First-principles data

ωB97M-V//ωB97X-D3(BJ) gives the gas-phase dissociative electron attachment e⁻ + HfCl4(AsH3) → HfCl4⁻ + AsH3 (remark: not checked against measurements) a thermochemical threshold at 0 K of -0.90 eV. CCSD(T)//ωB97X-D3(BJ) gives the Rh(CO)⁻ + C2H4 channel of dissociative attachment to Rh(C2H4)(CO) in the gas phase (remark: not checked against measurements) a thermochemical threshold at 0 K of -0.11 eV. r2SCAN-D4//ωB97X-D3(BJ) predicts that the gas-phase dissociative ionization e⁻ + [ZnF2]2 → ZnF2⁺ + ZnF2 + 2 e⁻ (remark: not checked against measurements) has a thermochemical threshold at 0 K of 14.11 eV. ωB97M-V//ωB97X-D3(BJ) predicts that the gas-phase electron-impact dissociative ionization e + GaH3(C2H4) → GaH2(C2H4)⁺ + H + 2e (remark: not checked against measurements) has a thermochemical threshold at 0 K of 9.50 eV. PBE0-D3(BJ)//ωB97X-D3(BJ) gives the gas-phase dissociative ionization e⁻ + Ga(O2CH)2 → Ga(O2CH) + O2CH⁺ (rearranged) + 2 e⁻ (remark: not checked against measurements) a thermochemical threshold at 0 K of 9.92 eV. PBE0-D3(BJ)//ωB97X-D3(BJ) predicts that the gas-phase ion-pair formation e⁻ + AlHEt → AlH⁻ + C2H5⁺ + e⁻ (remark: not checked against measurements) has a thermochemical threshold at 0 K of 9.64 eV. B2GP-PLYP-D3(BJ)//ωB97X-D3(BJ) predicts that the gas-phase dissociative ionization e⁻ + ZnMe(dmp) → Zn(dmp)⁺ + CH3 + 2 e⁻ (dmp: 3-dimethylaminopropyl) (remark: not checked against measurements) has a thermochemical threshold at 0 K of 8.70 eV. PBE0-D3(BJ)//ωB97X-D3(BJ) gives the gas-phase dissociative electron attachment e⁻ + BMe2(OEt) → BMe(OEt)⁻ + CH3 (remark: not checked against measurements) a thermochemical threshold at 0 K of 4.23 eV. B2GP-PLYP-D3(BJ)//ωB97X-D3(BJ) predicts that the gas-phase dissociative electron attachment e⁻ + Si(NHtBu) → Si + NHtBu⁻ (remark: not checked against measurements) has a thermochemical threshold at 0 K of 3.46 eV. CCSD(T)//ωB97X-D3(BJ) predicts that the gas-phase electron-impact dissociative ionization e + CH2I → CHI⁺ + H + 2e (remark: not checked against measurements) has a thermochemical threshold at 0 K of 12.91 eV. r2SCAN-D4//ωB97X-D3(BJ) predicts that the gas-phase dissociative ionization e⁻ + IrI3 → IrI2⁺ + I + 2 e⁻ (remark: not checked against measurements; includes a large, rough spin-orbit shift; a ground state's spin is unsure) has a thermochemical threshold at 0 K of 10.40 eV. PBE0-D3(BJ)//ωB97X-D3(BJ) gives the gas-phase ion-pair formation e⁻ + Sn(vinyl)3 → Sn(vinyl)2⁺ + C2H3⁻ + e⁻ (remark: not checked against measurements) a thermochemical threshold at 0 K of 8.95 eV. B2GP-PLYP-D3(BJ)//ωB97X-D3(BJ) gives the gas-phase dissociative ionization e⁻ + GeMe4 → GeMe3 + CH3⁺ + 2 e⁻ (remark: not checked against measurements) a thermochemical threshold at 0 K of 13.17 eV. CCSD(T)//ωB97X-D3(BJ) predicts that the gas-phase dissociative electron attachment e⁻ + GeH2(NMe2) → GeH(NMe2) + H⁻ (remark: not checked against measurements) has a thermochemical threshold at 0 K of 0.92 eV. PBE0-D3(BJ)//ωB97X-D3(BJ) gives dissociative electron capture by gaseous SnCl4(NH3) to give SnCl3(NH3) + Cl⁻ (remark: not checked against measurements) a thermochemical threshold at 0 K of -0.20 eV. PBE0-D3(BJ)//ωB97X-D3(BJ) predicts that the formation of the Si(SiH3)⁺/F⁻ ion pair in electron collisions with free Si(SiH3)F molecules (remark: not checked against measurements) has a thermochemical threshold at 0 K of 10.32 eV. PBE0-D3(BJ)//ωB97X-D3(BJ) gives e + MoBr2(CO)3 → CO + MoBr2(CO)2+ + 2e (dissociative ionization, gas phase) (remark: not checked against measurements; a ground state's spin is unsure) a thermochemical threshold at 0 K of 9.45 eV. PBE0-D3(BJ)//ωB97X-D3(BJ) predicts that the gas-phase dissociative ionization e⁻ + MoCpF2 → MoCpF + F⁺ + 2 e⁻ (remark: not checked against measurements; a ground state's spin is unsure) has a thermochemical threshold at 0 K of 22.17 eV. B2GP-PLYP-D3(BJ)//ωB97X-D3(BJ) predicts that the gas-phase dissociative ionization e⁻ + IrOI → IrI⁺ + O + 2 e⁻ (remark: not checked against measurements; a ground state's spin is unsure) has a thermochemical threshold at 0 K of 13.59 eV. ωB97M-V//ωB97X-D3(BJ) predicts that the process AlBr3(CO)(g) + e⁻ → AlBr2(CO)(g) + Br⁺(g) + 2e⁻ (remark: not checked against measurements) has a thermochemical threshold at 0 K of 15.98 eV. CCSD(T)//ωB97X-D3(BJ) predicts that the gas-phase dissociative electron attachment e⁻ + nBuOH → nBu⁻ + OH (parent molecule: 1-butanol) (remark: not checked against measurements) has a thermochemical threshold at 0 K of 3.96 eV. B2GP-PLYP-D3(BJ)//ωB97X-D3(BJ) predicts that the gas-phase dissociative ionization e⁻ + SiH2Et → SiH2 + C2H5⁺ + 2 e⁻ (remark: not checked against measurements) has a thermochemical threshold at 0 K of 10.70 eV. ωB97M-V//ωB97X-D3(BJ) gives the gas-phase dissociative ionization e⁻ + RhCp(CO)(NCMe) → RhCp(NCMe)⁺ + CO + 2 e⁻ (NCMe: acetonitrile) (remark: not checked against measurements; far from the other functionals) a thermochemical threshold at 0 K of 7.52 eV. r2SCAN-D4//ωB97X-D3(BJ) gives the gas-phase ion-pair formation e⁻ + AlBr3(thf) → AlBr3⁻ + THF⁺ + e⁻ (thf: tetrahydrofuran) (remark: not checked against measurements) a thermochemical threshold at 0 K of 8.80 eV. CCSD(T)//ωB97X-D3(BJ) gives the gas-phase DEA process e⁻ + Nb(NH2) → Nb + NH2⁻ (remark: not checked against measurements) a thermochemical threshold at 0 K of 3.19 eV. r2SCAN-D4//ωB97X-D3(BJ) predicts that the gas-phase ion-pair formation e⁻ + Hf(NMe2)2(OH) → Hf(NMe2)(OH)⁺ + NMe2⁻ + e⁻ (remark: not checked against measurements) has a thermochemical threshold at 0 K of 9.26 eV. B2GP-PLYP-D3(BJ)//ωB97X-D3(BJ) gives the gas-phase dissociative ionization e⁻ + SnMe(NH2)3 → SnMe(NH2)2 + NH2⁺ + 2 e⁻ (remark: not checked against measurements) a thermochemical threshold at 0 K of 14.21 eV. r2SCAN-D4//ωB97X-D3(BJ) predicts that dissociative electron capture by gaseous AsO(OH) to give As(OH) + O⁻ (remark: not checked against measurements) has a thermochemical threshold at 0 K of 4.12 eV. CCSD(T)//ωB97X-D3(BJ) gives the gas-phase dissociative electron attachment e⁻ + ZnH(SMe) → ZnH + SMe⁻ (remark: not checked against measurements) a thermochemical threshold at 0 K of 1.66 eV. r2SCAN-D4//ωB97X-D3(BJ) gives the process AgCl(PH3)(g) + e⁻ → Ag(PH3)(g) + Cl⁺(g) + 2e⁻ (remark: not checked against measurements) a thermochemical threshold at 0 K of 17.39 eV. PBE0-D3(BJ)//ωB97X-D3(BJ) predicts that dissociative electron capture by gaseous CHF2CF2CHF2 to give CHF2CF2CHF + F⁻ (parent molecule: 1,1,2,2,3,3-hexafluoropropane) (remark: not checked against measurements) has a thermochemical threshold at 0 K of 1.62 eV. PBE0-D3(BJ)//ωB97X-D3(BJ) gives the gas-phase dissociative electron attachment e⁻ + AlMe2(OH2) → AlMe(OH2) + CH3⁻ (remark: not checked against measurements) a thermochemical threshold at 0 K of 2.26 eV.